According to r2SCAN, Gd₂Co₂Br (P6̄m2) has a L* (CIELAB colour) of 71, a redness (a*) of 1, a colour coordinate b* of -2 and a metric chroma C*ab of 2.
According to r2SCAN, ScCuAl₄ (Cmcm) has a L* (CIELAB colour) of 83, a redness (a*) of -1, a colour coordinate b* of -2 and a metric chroma C*ab of 2.
At the r2SCAN+rVV10 level, La₅SbS₄ (I4/mmm) shows a L* (CIELAB colour) of 53, a redness (a*) of -3, a colour coordinate b* of -3 and a metric chroma C*ab of 4.
According to r2SCAN, RbAlSi (P4/nmm) has a L* (CIELAB colour) of 69, a redness (a*) of 2, a colour coordinate b* of -9 and a metric chroma C*ab of 9.
At the r2SCAN level, Dy7Co4InGe12 (P4/m) shows a L* (CIELAB colour) of 77, a redness (a*) of 0.00, a colour coordinate b* of 3 and a metric chroma C*ab of 3.
According to r2SCAN, Ta₅SnB₂ (I4/mcm) has a L* (CIELAB colour) of 76, a redness (a*) of 1, a colour coordinate b* of 5 and a metric chroma C*ab of 5.
According to r2SCAN, Ag5Sb (C2/m) has a L* (CIELAB colour) of 85, a redness (a*) of 1, a colour coordinate b* of -2 and a metric chroma C*ab of 2.
At the r2SCAN level, ScTiRh₂ (P4/mmm) shows a L* (CIELAB colour) of 72, a redness (a*) of 7, a colour coordinate b* of 1 and a metric chroma C*ab of 7.